Computed values

Q: What does r²SCAN molecular dynamics give for one impact of a neutral 50 eV Ar atom on fluorinated m-HfO2(-111) slab with F coverage of 18.3 nm⁻² (incident along the surface normal, path 1.88 Å from F at 1.8 Å above the top and 1.18 Å from F at 1.2 Å above the top, substrate at 0 K, depths relative to the highest host atom, positive downward) (remark: one trajectory, not a mean)?
A: The kinetic energy of the slab (at 0.8 fs) is 0.00 eV, the kinetic energy of the slab (at 5 fs) is 0.00 eV, the kinetic energy of the slab (at 9.2 fs) is 0.01 eV, the kinetic energy of the slab (at 13.5 fs) is 0.40 eV, the kinetic energy of the slab (at 18.3 fs) is 4.88 eV and the kinetic energy of the slab (at 23.7 fs) is 13.90 eV.